Simulation summary

| Formula | System | Functional | Remark | Result |
|---|---|---|---|---|
| Si-O bond breaking by H₃PO₄(aq) in a cluster model of HSQ (SiH₂(OH)-OSiH₃) | 3 further explicit waters, etchant at 1 mol/L, associative path | ωB97M-V/SMD//B3LYP-D4 | this method missed its lab check | electronic energy of the reactant complex relative to the isolated reactants -43.7 kJ/mol; relative electronic energy of TS1 (Si–O bond forming, separated reactants = 0) -10.0 kJ/mol; ΔEel(separated reactants → intermediate adduct) -12.2 kJ/mol; electronic energy of TS2 (Si-O bond cleavage and H transfer) relative to the separated reactants 0.3 kJ/mol; ΔEel(separated reactants → product complex) -33.3 kJ/mol |
| the aqueous oxidation of the Si-Si bond of SiH2(OH)-SiH2SiH3 (a cluster model of silicon) by peracetic acid | 3 further explicit waters, etchant at 1 mol/L, multistep oxidation | ωB97M-V/SMD//B3LYP-D4 | this method missed its lab check | electronic energy of the reactant complex relative to the isolated reactants -40.4 kJ/mol; electronic energy of the first transition structure (Si–O formation accompanied by 3 H transfers) measured from the reactants at infinite separation 13.9 kJ/mol; ΔEel(separated reactants → intermediate adduct) 3.1 kJ/mol; electronic energy of the second transition state relative to the separated reactants (Si-O forms, Si-Si breaks and O-O breaks) 19.6 kJ/mol; ΔEel(separated reactants → product complex) -577.9 kJ/mol |
| the aqueous cleavage of the Si-H bond of Si(SiH3)(PH2)(OH)-H (a cluster model of silicon with phosphorus) by F⁻ | 3 further explicit waters, etchant at 1 mol/L, associative path | ωB97M-V/SMD//B3LYP-D4 | this method missed its lab check | electronic energy of the reactant complex relative to the isolated reactants -47.1 kJ/mol; relative electronic energy of TS1 (Si–F bond forming, separated reactants = 0) -30.8 kJ/mol; ΔE_elec of the first intermediate (adduct) vs. separated reactants -49.1 kJ/mol; electronic energy of the second intermediate (bond cleaved, new group on the central atom) relative to the separated reactants 29.8 kJ/mol; ΔE‡ of TS3 for 2 H transfers, measured from the separated reactants 35.8 kJ/mol; ΔEel(separated reactants → product complex) -89.3 kJ/mol |
| the aqueous cleavage of the Si-N bond of Si(CH2SiH3)(OH)2-NHSiH3 (a cluster model of SiCN) by water (helped by H3PO4) | 3 further explicit waters, etchant at 1 mol/L, associative path | ωB97M-V/SMD//B3LYP-D4 | this method missed its lab check | electronic energy of the reactant complex relative to the isolated reactants -45.6 kJ/mol; relative electronic energy of TS1 (Si–O bond forming, separated reactants = 0) -33.9 kJ/mol; ΔE_elec of the first intermediate (adduct) vs. separated reactants -49.0 kJ/mol; ΔE_elec of the H-transfer transition state TS2 vs. separated reactants -47.2 kJ/mol; electronic energy of the second intermediate (adduct) relative to the isolated reactants -49.6 kJ/mol; relative electronic energy of TS3 (Si-N scission, separated reactants set to zero) -46.5 kJ/mol |